Calculated properties

| Compound | Space group | Theory | Result |
|---|---|---|---|
| pyrochlore Cd2Re2O7 | - | r²SCAN | real part of the dielectric function at 633 nm 0.39; imaginary part of the dielectric function at 633 nm 2.7 |
| barium indium americium oxide (Ba4In2Am2O11) | Amm2, No. 38 | r²SCAN | occupation n_6d per Am atom 1.5; Am 6d-band center vs. VBM (occupied states) -3.55 eV; occupation n_5f per Am atom 5.9; Am 5f-band center vs. VBM (occupied states) -1.31 eV; occupation n_2p per O atom 5.0; O 2p-band center vs. VBM (occupied states) -2.76 eV |
| tantalum cobalt phosphide (Ta2Co12P7) | P-6, No. 174 | r²SCAN | V/N 11.1 Å³/atom |
| MnGa2Br6Cl2 | C2/m | r²SCAN+U+rVV10 | spacing between the uppermost valence band and the next one of like spin 0.14 eV |
| Li2RhGa intermetallic | F-43m, No. 216 | r²SCAN | N(E_F) 0.31 per eV per atom |
| barium platinum ruthenium oxide (BaPtRuO6) | P312, No. 149 | r²SCAN | volume scaling exponent of the magnetic moment 0.14; bulk modulus B 89.2 GPa |
| Hf2Ni2Ir2ZnAl | P-4m2, No. 115 | r²SCAN | plasma frequency 4.88 eV; rms electron group velocity at E_F 5.44 ×10⁵ m/s; ρλ 11.5 ×10⁻¹⁶ Ω m²; ω_p,min 4.84 eV; highest plasma frequency ω_p in any direction 4.97 eV; electrical resistivity times electron mean free path (ρ·λ) for transport along the best axis 11.2 ×10⁻¹⁶ Ω m² |
| barium gallium tantalum oxide (Ba2GaTaO6) | Fm-3m, No. 225 | r²SCAN | ratio of bulk modulus to shear modulus 1.86; compressional wave velocity 6.13 km s⁻¹; transverse sound velocity 3.43 km s⁻¹; Debye sound velocity v_D 3.82 km s⁻¹; θ_Debye 482 K; minimum lattice thermal conductivity 1.3 W m⁻¹ K⁻¹ |
| Ni3Cu2Ga8 intermetallic | Cmmm, No. 65 | r²SCAN | lightness in the CIE L*a*b* color space 79; colour parameter a* 2; CIELAB yellow-blue coordinate b* 0.00; chroma (C*_ab) 2 |
| Cs3Rb2NpS6 | C2/m | r²SCAN+rVV10 | ΔE(VB1–VB2) 0.00 eV |
| CaIr2Ga3 intermetallic | Cmcm, No. 63 | r²SCAN | ε_2^inter(3 eV) 6.8; ε_2^inter(5 eV) 9.2 |
| Y2Pd2Cu3 intermetallic | C2/m, No. 12 | r²SCAN | plasma frequency 4.35 eV; rms electron group velocity at E_F 5.06 ×10⁵ m/s; ρλ 14.3 ×10⁻¹⁶ Ω m²; ω_p,min 3.16 eV; highest plasma frequency ω_p in any direction 4.95 eV; electrical resistivity times electron mean free path (ρ·λ) for transport along the best axis 11.3 ×10⁻¹⁶ Ω m² |